| formula | symmetry | theory | calculated G₀W₀ quasiparticle gap (excitonic effects neglected) [eV] |
|---|---|---|---|
| ZrGe2O6 | P-31m | G0W0@r²SCAN, before the exciton | 5.88 |
| sodalite-type Al$_6$Ca$_4$O$_{13}$ | - | G0W0@r²SCAN, before the exciton | 6.75 |
| ThTa$_2$O$_7$ (thorium tantalum oxide) | Imma | G0W0@r²SCAN, before the exciton | 5.11 |
| Ba$_3$V$_4$O$_{13}$ (barium vanadium oxide) | C2/c | G0W0@r²SCAN, before the exciton | 5.47 |